Calculated properties

crystal; space group; case; method; remark; result
alpha-Al2O3; R-3c; Ca on Al's site next to Ge on Al's site, charge +1, spin 1/2, about C1 symmetry, nucleus: O with 3 Al at 1.86 to 1.94 Å, 1 O at 2.12 Å and 1 Ca at 2.14 Å, 2.12 Å from the atom with the most spin; DD-PBE0 on HSE06 geometries; -; "a_iso(¹⁷O) -76.5 MHz; anisotropic ¹⁷O hyperfine coupling constant b (A∥ = a + 2b) -73.2 MHz; e²qQ/h for ¹⁷O -6.82 MHz; ∫(ρ↑ − ρ↓) dV over the atom's Voronoi cell 0.434 electrons"
α-quartz SiO2; P3221; Al_Si-F_i complex, M_tot = 1 μ_B at q = -1, M_tot = 0 μ_B at q = -2; r2SCAN; "it has rearranged away from the named sites; the pair isn't bound at some charges"; "ΔQ in the one-dimensional configuration coordinate diagram (-1/-2) 2.68 amu^½ Å; largest shift in atomic position between the relaxed -1 and -2 charge states 0.26 Å"